Calculated properties

compound & case & functional & remark & result \\
\hline
ZrCp(NMe2)3 adsorbed on bare monoclinic HfO2(001) & molecularly adsorbed at 0.95 per nm² & RPBE-D3//r2SCAN+rVV10 & not checked against measurements; partly dissociated, with a bond stretched by over 18%; the surface is metastable, as it has a lower form; a bond of the surface opens & adsorption energy E_ads (negative = exothermic) -3.20 eV \\
OH-terminated amorphous SiO2 (4.1 OH nm⁻²) & band of the bend of OH bonded to Si (the highest in wavenumber of 3 such; one mode per cell) at the reacting site before the step O-H* + SiMe3(NMe2) → O-SiMe2(NMe2)* + CH4, 1.5 nm² surface cell & DFT (PBEsol) & such values missed their lab check in r2SCAN+rVV10; one small patch, and a learned potential made the glass & harmonic frequency 1176 cm^-1 \\